At the r²SCAN level, the (110) surface of SnPdScLi [F4̄3m, no. 216] (4.6 Å slab) shows a CBM depth below vacuum of 2.75 eV.
At the GGA-PBEsol level, Zn on the Co site (site 2 of 3) in CuCo₅Ti₆ [Immm, no. 71] (1 out of 10) (remark: doubtful: it relaxed to a cell whose proportions differ from the given one's by over 8%) shows a substitution energy of 0.71 eV.